r2SCAN+rVV10 gives polar orthorhombic (Pca21) HfO2 with Gd on 6.25% of the cation sites, Si on 3.12% of the cation sites and compensating vacancies on 1.56% of the O sites (stress-free, one quasi-random Hf29Gd2SiO63 cell) (remark: not checked against measurements) a lattice parameter a of 5.243 Å, a unit-cell parameter b of 5.042 Å and a cell length c of 5.072 Å.
r2SCAN+rVV10 predicts that titanium-doped zinc blende Zn0.67Mg0.33O, 2.08% of cation sites, with vacancy compensation on 2.08% of cation sites (stress-free, Zn30Mg16TiO48 SQS supercell, one configuration) (remark: not checked against measurements) has a lattice parameter a of 4.547 Å.